First-principles data

compound, functional, remark, volumetric mass density of the gate dielectric [g/cm3], electronic dielectric constant of the gate insulator
a-Sc₀.₈Zr₀.₂O₁.₆/monolayer WSe₂ heterojunction, r2SCAN meta-GGA, a learned potential made the glass; this method failed its lab check, 4.080, 4.300
a-Sc₂O₃/InSb heterojunction, r2SCAN meta-GGA, a learned potential made the glass; this method failed its lab check, 3.718, 4.258
amorphous Ti0.8P0.2O2.1 on Ge, r2SCAN meta-GGA, a learned potential made the glass; this method failed its lab check, 2.777, 3.608
a-Al₀.₈Y₀.₂O₁.₅/GaAs heterojunction, r2SCAN meta-GGA, a learned potential made the glass; this method failed its lab check, 3.554, 2.969
a-Ba₀.₆Al₀.₄O₁.₂/GaN heterojunction, r2SCAN meta-GGA, a learned potential made the glass, 4.589, 3.132
a-Al₀.₈Sc₀.₂O₁.₅/Ge heterojunction, r2SCAN meta-GGA, a learned potential made the glass; this method failed its lab check, 3.161, 3.013
amorphous BaO on InP, r2SCAN meta-GGA, a learned potential made the glass; this method failed its lab check, 5.281, 3.736
a-Ca₀.₇Si₀.₃O₁.₃/Ga₂AsP heterojunction, r2SCAN meta-GGA, a learned potential made the glass; this method failed its lab check, 2.873, 2.850